DFT results

| Formula | Space group | Case | Functional | Remark | Result | expt. |
|---|---|---|---|---|---|---|
| potassium tantalum niobium oxide K2TaNbO6 | P4/mmm, No. 123 | +5.4% shear strain between [001] and [100] | r2SCAN+D3(BJ)-ATM | - | strain energy per atom 12.13 meV/atom; shear stress component 5.697 GPa | - |
| HfSTe | - | freestanding sheet, +1.2% biaxial strain in its plane | DFT-PBE | - | lowest Γ-point phonon frequency excluding acoustic modes (imaginary reported as negative) 86.43 cm-1 | - |
| rutile NbO2 | P42/mnm | - | DFT-r2SCAN | - | enthalpy of formation -2.8 eV atom⁻¹ | formation enthalpy = -797 kJ/mol (rutile type) |
| RbAu | Pm-3m | +0.75% biaxial strain in the (001) plane | DFT-PBE | without LO-TO splitting | highest Γ-point phonon frequency 59 cm-1 | - |
| InBiGaAlSb4 | Ama2 | - | DFT-PBEsol | - | density of states within about 0.4 eV of the Fermi energy 0.257 states/eV per atom; configurational energy (I-4 ordering taken as zero) -0.818 meV/atom | - |
| Be3ZnO3S | Pm | - | DFT-PBEsol | - | lattice parameter a 4.850 angstrom; length of lattice vector b 2.990 angstrom; length of lattice vector c 5.484 angstrom; volumetric mass density 3.603 g cm⁻³; average nearest-neighbor distance 1.722 angstrom; ∠(a, c) of the conventional cell 92.06 ° | - |
| BaSrZr2O6 | R3m | - | MACE-MPA-0 (machine-learned potential) | - | lowest Γ-point phonon frequency excluding acoustic modes (imaginary reported as negative) -134.5 cm-1 | - |
| TaSbO5 | I4mm | - | PET-OMat-S+D3(BJ) (machine-learned potential) | without LO-TO splitting | highest Γ-point phonon frequency 1002 cm-1 | - |
| lead oxide PbO | Pmn2_1, No. 31 | +0.8% biaxial strain in the (010) plane | DFT (LDA) | doubtful | lowest Γ-point phonon frequency excluding acoustic modes (imaginary reported as negative) 50.44 cm-1 | - |
| Cs2HfS3 | P21/m | -2.25% uniaxial strain along [001], other dimensions held | HSE06@PBE | - | calculated energy band gap 2.5 eV | - |
| 2H-Ag | - | +1.2% biaxial strain in the (10-10) plane | DFT-PBEsol | without LO-TO splitting | highest Γ-point phonon frequency 168 cm-1 | - |
| Ga5PAs3Sb | Cm, No. 8 | - | revPBE | doubtful: it includes the strain energy of another functional's geometry | enthalpy of formation -0.3 eV atom⁻¹ | - |
| NiAsTe | Immm, No. 71 | - | DFT-PBEsol | - | enthalpy of formation 0.0 eV atom⁻¹ | - |
| ordered GaAs0.5Sb0.5 | P-4m2, No. 115 | at 2 GPa | DFT-PBE | - | dilatation ΔV/V -3.148 % | - |
| ordered AlAs0.5Sb0.5 | P3m1, No. 156 | -2% biaxial strain in the (0001) plane | DFT-PBE | - | calculated energy band gap 0.4 eV | - |
| Ag5CdSn2 | Pmm2 | - | DFT-PBEsol | - | lattice parameter a 4.742 angstrom; length of lattice vector b 6.081 angstrom; length of lattice vector c 5.208 angstrom; volumetric mass density 9.831 g cm⁻³; average nearest-neighbor distance 2.925 angstrom; smallest first-neighbour distance of cadmium 2.916 angstrom | - |